calcium metagermanate (space group C2/c), point defect v_Ca[0] (site 2 of 2), 40-atom cell by r²SCAN → calculated largest energy gap near the Fermi level 3.558 eV, calculated HOMO-LUMO gap 0.284 eV
ScAuZnAl (space group F4̄3m), (110) surface plane, 9.1 Å film by r2SCAN+D3(BJ)-ATM+SOC → electronic density of states near the Fermi level (within about 0.2 eV) 0.400 states/eV per atom
WHfTiS₆ (space group P312) by OFR2 (remark: doubtful) → mixing energy relative to WTi₂S₆ and WHf₂S₆ in the P3̄1m structure -3.847 meV per atom
L12 TaCo3 (space group Pm-3m), (311) surface, 5.4 Å film by HSE06 → electronic density of states near the Fermi level (within about 0.2 eV) 0.211 states/eV per atom, spin polarization around the Fermi energy 11.60 %, maximum local spin moment 2.021 μ_B
Ga₂Si₂O₇ (space group P2₁/c), (010) surface plane, 9.4 Å film by BEEF-vdW → VBM depth below vacuum 8.02 eV
RuRh3 (space group I4/mmm), (100) surface, 3.8 Å film by GGA-PBEsol → vacuum work function 5.17 eV
NbNiAs (space group Pnma), (001) surface plane, 14.4 Å film by SG4 → electronic density of states near the Fermi level (within about 0.2 eV) 0.550 states/eV per atom
yttrium tetraboride (space group P4/mbm), point defect Te_B (site 2 of 3), 1 in 32 by TM (remark: doubtful: it includes the strain energy of another functional's geometry) → substitutional energy 5.18 eV